compound & case & method & remark & out-of-plane electric field in the film (negative if it opposes the polarization) [MV/cm] \\
\hline
shorted ferroelectric capacitor with P4mm BaTiO3(001) meeting the terminal Ir plane of IrAl(001) at both interfaces & TiO2-terminated film of 17 cation planes, IrAl electrodes (CsCl structure) coherently strained to the film, sharp interfaces, monodomain & RPBE on r2SCAN+rVV10 geometries & not checked against measurements; the electrode is strained by up to 6.2%; carriers spilled into the film in r2SCAN+rVV10, so barriers and fields reflect a pinned band edge, not the interface & -1.4 \\